According to HSE06, the neutral Si vacancy in CuInSiSe₄ (I4̄) (supercell of 35 atoms) has a computed maximum bandgap in the neighbourhood of the Fermi energy of 1.858 eV and a computed occupied-unoccupied gap of 1.858 eV.